Calculated properties

Mn_4/β-Mo₂N(001) (bare surface), lowest total energy among the structures sampled, no cluster-surface reaction by RPBE (remark: the same calculation in r2SCAN+rVV10 missed its lab check; rests on an intact structure that is metastable against reacting with the surface) → E_detach (one atom to an isolated adatom) 0.54 eV
Ag_4/Ge(100)-p(2×2), clean, asymmetric dimers, lowest total energy among the structures sampled, no cluster-surface reaction by rev-vdW-DF2 (remark: the same calculation in r2SCAN+rVV10 missed its lab check; may include a change of the surface itself; an atom lies within the surface) → E_detach (one atom to an isolated adatom) 0.35 eV
Ta6 cluster adsorbed on monolayer MoSe₂, lowest total energy among the structures sampled, no cluster-surface reaction by PBEsol (remark: the same calculation in r2SCAN+rVV10 missed its lab check; a larger cell may hold a lower, longer shape; rests on an intact structure that is metastable against reacting with the surface) → E_detach (one atom to an isolated adatom) 4.95 eV
6-atom Re nucleus on an Ag(111) substrate, lowest total energy among the structures sampled, no cluster-surface reaction by RPBE (remark: the same calculation in r2SCAN+rVV10 missed its lab check; rests on an intact structure that is metastable against reacting with the surface) → E_detach (one atom to an isolated adatom) 4.78 eV
In 4-atom cluster supported on TiN(111) with a complete F layer occupying the next layer of N sites, lowest total energy among the structures sampled, no cluster-surface reaction by PBEsol (remark: the same calculation in r2SCAN+rVV10 missed its lab check; a larger cell may hold a lower, longer shape; an idealized termination) → E_detach (one atom to an isolated adatom) 1.29 eV
Mg_6/β-Si₃N₄(0001) (bare surface), lowest total energy among the structures sampled, no cluster-surface reaction by r2SCAN+rVV10 (remark: this method missed its lab check; an atom lies within the surface; the intact adatom is only metastable; the surface is metastable, as it has a lower form; the flat form isn't level) → E_detach (one atom to an isolated adatom) -0.85 eV
3-atom Mn nucleus on an Al(111) substrate, lowest total energy among the structures sampled, no cluster-surface reaction by r2SCAN+rVV10 (remark: this method missed its lab check; rests on an intact structure that is metastable against reacting with the surface) → E_detach (one atom to an isolated adatom) 0.84 eV
Co_5 cluster on the clean RuAl(110) surface, lowest total energy among the structures sampled, no cluster-surface reaction by PBEsol (remark: the same calculation in r2SCAN+rVV10 missed its lab check; a larger cell may hold a lower, longer shape) → E_detach (one atom to an isolated adatom) 0.53 eV